formula; symmetry; system; functional; remark; result; measured
(101) tetragonal Mo₅Si₃ surface; -; slab: large; RPBE; -; adsorption energy of CO by RPBE -1.873 eV; -
orthorhombic BN; Fmm2; -; r2SCAN+rVV10; -; calculated band gap 3.92 eV; BN (phase not stated): band gap = 6.4 eV (300 K, indirect)
tetragonal PbLaO; P4/nmm; -; DFT-r2SCAN; -; "shear modulus 26 GPa; Young's modulus 68 GPa"; -
orthorhombic LiVSiO₄; Cmcm; v_O⁰, O-rich growth conditions; r2SCAN+U; -; formation energy 6.16 eV; -
orthorhombic CuScSnS₃; Cmc2₁; -; r2SCAN+rVV10; -; volume 19.9 Å³/atom; -
(100) orthorhombic Fe₅Ni₆Ge surface; Immm; -; DFT-r2SCAN; -; work function 4.58 eV; -
Sc2Zr5O13; R3; -; DFT-r2SCAN; -; formation energy -3.73 eV/atom; -
monoclinic Li₃Fe₂CrO₆; C2/m; -; DFT-HSE06; -; calculated band gap 2.65 eV; -
orthorhombic BiSbS₃; Pnma; -; r2SCAN+rVV10; -; "binding energy of a hydrogen-like acceptor 7.6 meV; orbital radius of a hydrogen-like acceptor 19.8 Å; binding energy of a hydrogen-like donor 3.7 meV; orbital radius of a hydrogen-like donor 41.5 Å; static permittivity that screens a point charge 49.5"; -
HoPdAs; Pnma; (210) surface; DFT-r2SCAN; 4f levels left out; ionization potential 3.96 eV; -
orthorhombic Mg₂ZnS₃; Fdd2; -; DFT-r2SCAN; -; "density-of-states mass of the electrons 0.26 mₑ; density-of-states mass of the holes 3.90 mₑ; electrons' least distance to the next band, among the states near their edge 0.40 eV; electron mass in the lightest direction 0.26 mₑ; electron mass in the heaviest direction 0.27 mₑ; distance from the electrons' edge to the other spin's 0.00 eV"; -
Nb12WO33; C2; -; DFT-r2SCAN; -; "shear modulus 68 GPa; Young's modulus 181 GPa"; -